First-principles data

| Formula | Symmetry | Theory | Remark | Result |
|---|---|---|---|---|
| trigonal CaInUCl6 | P-31c | r²SCAN+U | - | average volume per atom 33.4 A^3/atom |
| tetragonal Mg4Ir3Cu | I4/mmm | r2SCAN | - | modulus of elasticity in shear 60.8 GPa; Young's modulus E 158 GPa; Poisson's ratio 0.30; mass density 10.4 g/cm^3; bulk modulus of elasticity 135 GPa; elastic anisotropy index Aᵁ 1.7 |
| trigonal RbBiMnCl6 | P-31c | r²SCAN+U+rVV10 shifted to the HSE06 gap | - | ordinary-ray index of refraction at a wavelength of 589 nm 1.87; refractive index n in the crystallographic c direction at λ = 589 nm 1.82 |
| tetragonal AuGa | I4/mcm | r2SCAN | - | electronic density of states at the Fermi level N(EF) 0.19 per eV per atom |
| rhombohedral Sr3Rh2O6 | R-3c | r2SCAN | - | shortest Rh–O bond length 2.03 Å; shortest Sr–O bond length 2.50 Å |
| monoclinic BaWN3 | P2_1/c | r2SCAN | - | first-neighbor distance r(N–N) 1.35 Å; shortest W–N bond length 1.77 Å; shortest Ba–N bond length 2.83 Å |
| orthorhombic CaSn5 | Immm | r2SCAN | - | ΔHf -0.18 eV per atom |
| PtBi3Te | P21/m | r²SCAN+rVV10 | - | platinum 5d density of states at the Fermi energy per eV per platinum atom 0.12; bismuth 6s density of states at the Fermi energy per eV per bismuth atom 0.019; bismuth 6p density of states at the Fermi energy per eV per bismuth atom 0.26; tellurium 5s density of states at the Fermi energy per eV per tellurium atom 0.011; tellurium 5p density of states at the Fermi energy per eV per tellurium atom 0.41 |
| monoclinic TaNb3V4O20 | Pm | r²SCAN shifted to the HSE06 gap | - | refractive index extrapolated to infinite wavelength 2.10; high-frequency dielectric constant 4.40; n(589 nm) 2.20; Δn(λ → ∞) 0.024; birefringence at 589 nm 0.024; Abbe's number 14 |
| monoclinic C6H3Cl2OTl | P2_1/c | r²SCAN+rVV10 | - | carbon 2p occupation number per atom 2.7; centroid of the occupied C 2p PDOS (E_VBM = 0) -5.28 eV; oxygen 2p occupation number per atom 4.7; centroid of the occupied O 2p PDOS (E_VBM = 0) -3.75 eV; chlorine 3p occupation number per atom 5.0; centroid of the occupied Cl 3p PDOS (E_VBM = 0) -3.89 eV |
| hexagonal Ca2Pd7Al12 | P-6 | r2SCAN | - | average volume per atom 16.8 A^3/atom |
| orthorhombic Tb4Zn5Ge6 | Cmc2_1 | r2SCAN | - | electronic density of states at the Fermi level N(EF) 0.23 per eV per atom |
| Ba2Cm(BO3)2Cl | P21/m | r2SCAN | - | boron 2p occupation number per atom 1.1; centroid of the occupied B 2p PDOS (E_VBM = 0) -4.84 eV; oxygen 2p occupation number per atom 5.0; centroid of the occupied O 2p PDOS (E_VBM = 0) -3.23 eV; chlorine 3p occupation number per atom 5.8; centroid of the occupied Cl 3p PDOS (E_VBM = 0) -2.91 eV |
| tetragonal AgTe2Se | I4mm | r²SCAN+rVV10 | - | mean Bader basin volume V_Bader of Ag 20.3 Å^3; mean Bader basin volume V_Bader of Te 28.8 Å^3; mean Bader basin volume V_Bader of Se 24.8 Å^3 |
| monoclinic PrP2 | P2_1/c | r2SCAN | metallic, and in good metals electrons carry most of the heat | Pugh's ratio B/G 1.58; longitudinal sound velocity 5.38 km s⁻¹; shear sound velocity 3.15 km s⁻¹; Debye velocity 3.50 km s⁻¹; TD 370 K; minimal lattice thermal conductivity (k_min) 0.82 W m⁻¹ K⁻¹ |
| tetragonal Sr2Pt3GaAl4 | P-4m2 | r2SCAN | - | platinum 5d occupation number per atom 9.2; EF-referenced center of mass of the occupied Pt 5d partial DOS -3.69 eV; gallium 4s occupation number per atom 1.1; EF-referenced center of mass of the occupied Ga 4s partial DOS -6.77 eV; gallium 4p occupation number per atom 2.5; EF-referenced center of mass of the occupied Ga 4p partial DOS -3.22 eV |